* aluminum nitride, Ge substituting for Al neighboring Hf substituting for Al, charge -1, spin 1/2, about Cs symmetry, nucleus: N with 3 Al at 1.86 to 1.89 Å and 1 Hf at 2.11 Å, 2.11 Å from the atom with the most spin, mean of 2 alike: PBEsol on HSE06 geometries isotropic ¹⁴N hyperfine coupling a 1.29 MHz, axial ¹⁴N hyperfine coupling b (A∥ = a + 2b) 1.41 MHz, quadrupole coupling eQVzz/h of ¹⁴N -0.80 MHz, net spin on the atom (in its Voronoi cell) 0.043 electrons